Calculated properties

When a 2D slab of silver(I) bromide is calculated with HSE06, the ionization potential (IP) is 7.2 eV. We ran GFN1-xTB (tight binding) on ordered Si0.25Ge0.75 [P-4m2] (-1% biaxial strain in the (001) plane) and found that its atomic volume is 23 Å³/atom.